DFT results

short-circuited Mo(110)/Hf$_{0.5}$Zr$_{0.5}$O$_2$(001)/Mo(110) capacitor with a polar Pca2_1 film, 8 cation planes thick, ordered alloy, bcc Mo strained to fit the film, abrupt single-domain model, polarization counted from cubic fluorite, with 1/2 O added for each outermost cation at its top interface, polarized toward the top interface by LDA on r2SCAN+rVV10 geometries (remark: not checked against measurements) → out-of-plane E-field in the film (negative if depolarizing) 0.0 MV/cm